## an O vacancy with added N near the interface of amorphous ZrO2 on amorphous Al2O3, 0.1 Å into the amorphous Al2O3 from interface 1
HSE06 results
remark: one site in one model; a metastable level; the defect moves or rebonds away from this site; includes a wider rearrangement of the stack; its depth differs with its charge; this method missed its lab check
trap energy E_T − E_V for the +3/+2 transition, with respect to the a-ZrO2 valence band: 1.84 eV
trap energy E_T − E_V for the +2/+1 transition, with respect to the a-ZrO2 valence band: 1.56 eV